## Li2Y2S3 (space group R-3m)
r²SCAN+rVV10, for the best-conducting or the mean polarisation results
lowest plasmon excitation energy (polarization-averaged or polarized along the best-conducting direction): 2.80 eV

## PdGaAl (space group F-43m)
r²SCAN, for the best-conducting or the mean polarisation results
remark: above a zero of ε1 at 2.80 eV that is too damped to count
lowest plasmon excitation energy (polarization-averaged or polarized along the best-conducting direction): 16.11 eV

## Sc2Sn7 (space group I-4m2), wavelength: 633, thickness: 10
PBEsol, for the best-conducting or the mean polarisation results
lowest plasmon excitation energy (polarization-averaged or polarized along the best-conducting direction): 14.65 eV

## Cu4Te3Se (space group Pmm2)
r²SCAN+rVV10, for the best-conducting or the mean polarisation results
lowest plasmon excitation energy (polarization-averaged or polarized along the best-conducting direction): 2.47 eV

## MgAuGa4 (space group I4/mcm)
r²SCAN, for the best-conducting or the mean polarisation results
lowest plasmon excitation energy (polarization-averaged or polarized along the best-conducting direction): 13.92 eV

## NaTa3O7 (space group I-4m2)
r²SCAN+rVV10, for the best-conducting or the mean polarisation results
lowest plasmon excitation energy (polarization-averaged or polarized along the best-conducting direction): 2.28 eV

## PdBi2 (space group I4/mmm)
r²SCAN+rVV10, for the best-conducting or the mean polarisation results
lowest plasmon excitation energy (polarization-averaged or polarized along the best-conducting direction): 13.81 eV

## ZrSiTe (space group P4/nmm), wavelength: 633, thickness: 10
PBEsol, for the best-conducting or the mean polarisation results
remark: above a zero of ε1 at 1.39 eV that is too damped to count
lowest plasmon excitation energy (polarization-averaged or polarized along the best-conducting direction): 18.22 eV

## BaPd2P2 (space group P4/mmm)
r²SCAN+rVV10, for the best-conducting or the mean polarisation results
remark: above a zero of ε1 at 1.91 eV that is too damped to count
lowest plasmon excitation energy (polarization-averaged or polarized along the best-conducting direction): 12.69 eV

## SrBiI (space group I4/mmm)
r²SCAN, for the best-conducting or the mean polarisation results
lowest plasmon excitation energy (polarization-averaged or polarized along the best-conducting direction): 2.49 eV

## HgTi2Si2N5 (space group R-3m), wavelength: 633, thickness: 10
PBEsol, for the best-conducting or the mean polarisation results
lowest plasmon excitation energy (polarization-averaged or polarized along the best-conducting direction): 14.36 eV

## NaCuAs (space group P63/mmc), wavelength: 1550, thickness: 10
PBE, for the best-conducting or the mean polarisation results
lowest plasmon excitation energy (polarization-averaged or polarized along the best-conducting direction): 2.22 eV

## Li2CaRh (space group Fm-3m)
r²SCAN, for the best-conducting or the mean polarisation results
remark: above a zero of ε1 at 0.71 eV that is too damped to count
lowest plasmon excitation energy (polarization-averaged or polarized along the best-conducting direction): 4.57 eV

## fluorite-type AuAl2
r²SCAN, for the best-conducting or the mean polarisation results
lowest plasmon excitation energy (polarization-averaged or polarized along the best-conducting direction): 2.21 eV

## BaPt2Sb2 (space group P4/nmm)
r²SCAN, for the best-conducting or the mean polarisation results
lowest plasmon excitation energy (polarization-averaged or polarized along the best-conducting direction): 13.08 eV

## Ca5Hf2Ta2N8 (space group P-3m1)
r²SCAN+rVV10, for the best-conducting or the mean polarisation results
remark: above a zero of ε1 at 1.71 eV that is too damped to count
lowest plasmon excitation energy (polarization-averaged or polarized along the best-conducting direction): 13.89 eV

## NaHfSe2 (space group P-3m1), wavelength: 633, thickness: 10
r²SCAN, for the best-conducting or the mean polarisation results
lowest plasmon excitation energy (polarization-averaged or polarized along the best-conducting direction): 1.75 eV
photon energy at which the imaginary part of the interband dielectric function reaches 1 (highest-conductivity polarization or polarization average): 0.59 eV

## Y2TlGe2 (space group P4/mbm), wavelength: 390, thickness: 10
r²SCAN, for the best-conducting or the mean polarisation results
lowest plasmon excitation energy (polarization-averaged or polarized along the best-conducting direction): 14.40 eV

## Hg4TaCl6 (space group C2/m)
r²SCAN+rVV10, for the best-conducting or the mean polarisation results
lowest plasmon excitation energy (polarization-averaged or polarized along the best-conducting direction): 2.64 eV

## BaGa3Sn (space group I4mm)
r²SCAN, for the best-conducting or the mean polarisation results
lowest plasmon excitation energy (polarization-averaged or polarized along the best-conducting direction): 11.87 eV

## RaBaCu4As4 (space group C2/m)
r²SCAN, for the best-conducting or the mean polarisation results
lowest plasmon excitation energy (polarization-averaged or polarized along the best-conducting direction): 1.65 eV

## cubic Laves phase NaPt2
r²SCAN, for the best-conducting or the mean polarisation results
remark: above a zero of ε1 at 1.29 eV that is too damped to count
lowest plasmon excitation energy (polarization-averaged or polarized along the best-conducting direction): 21.10 eV

## MgZrCu2 (space group Fm-3m)
r²SCAN, for the best-conducting or the mean polarisation results
lowest plasmon excitation energy (polarization-averaged or polarized along the best-conducting direction): 13.59 eV

## BaCaPt (space group Pnma)
r²SCAN, for the best-conducting or the mean polarisation results
lowest plasmon excitation energy (polarization-averaged or polarized along the best-conducting direction): 2.59 eV